PBEsol on HSE06 geometries run on Al₂O₃/As-terminated In₀.₅Ga₀.₅As(001), regular As-As bond with added 2 H (charge 0; 1.2 Å into the In0.5Ga0.5As from the interface; nearest its centre are As at 1.2 Å, H at 1.4 Å and In at 2.5 Å) in a stack (remark: atoms' shifts narrowly missed their lab check; one small model of the interface; the alloy is an ordered stand-in; atoms move off their sites) finished: defect-induced Al 2p BE shift in the initial-state approximation (one atom, 5.6 Å from the defect center) = 0.03 eV, defect-induced O 1s BE shift in the initial-state approximation (one atom, 5.7 Å from the defect center) = -0.05 eV, defect-induced In 3d BE shift in the initial-state approximation (one atom, 5.7 Å from the defect center) = 0.17 eV
PBEsol on r2SCAN geometries run on metal-insulator-metal stack (amorphous HfO₂, Ti₃AlC(001) electrodes), Ti vacancy (in the electrode's outer plane; nearest its centre are C at 2.1 Å, O at 2.2 Å and Ti at 2.8 Å) in a stack (remark: atoms' shifts narrowly missed their lab check; one small model of the interface; the stack's own moments are left out) finished: change in Al 2p binding energy on introducing the defect (initial-state model, 2-atom average at 3.1 Å from the defect centre) = -0.09 eV, defect-induced Hf 4f BE shift in the initial-state approximation (one atom, 3.4 Å from the defect center) = -0.27 eV, defect-induced O 1s BE shift in the initial-state approximation (one atom, 3.4 Å from the defect center) = 0.00 eV, defect-induced Hf 4f BE shift in the initial-state approximation (one atom, 3.5 Å from the defect center) = -0.28 eV, defect-induced O 1s BE shift in the initial-state approximation (one atom, 3.6 Å from the defect center) = 0.09 eV, defect-induced Ti 2p BE shift in the initial-state approximation (one atom, 3.7 Å from the defect center) = 0.02 eV
PBEsol on HSE06 geometries run on bilayer of a-Al₂O₃ on top of a-In₃GaZn₂O₈, O vacancy (charge +2; 3.3 Å into the amorphous Al2O3 from the interface; nearest its centre are Al at 2.1 Å, Al at 2.2 Å and O at 2.4 Å) in a stack (remark: atoms' shifts narrowly missed their lab check; one small model of the interface; includes a wider rearrangement of the stack) finished: defect-induced Al 2p BE shift in the initial-state approximation (one atom, 2.6 Å from the defect center) = 0.56 eV, defect-induced Al 2p BE shift in the initial-state approximation (one atom, 2.7 Å from the defect center) = 0.70 eV, defect-induced initial-state O 1s binding-energy shift for one atom 2.8 Å from the defect center (lower-valued of 2 site types at that distance) = 0.07 eV, defect-induced O 1s BE shift without final-state effects (one atom 2.8 Å from the defect center, higher signed value of the 2 site types there) = 0.81 eV, change in O 1s binding energy on introducing the defect (initial-state model, 2-atom average at 2.9 Å from the defect centre) = 0.50 eV, defect-induced O 1s BE shift in the initial-state approximation (one atom, 3.0 Å from the defect center) = 0.30 eV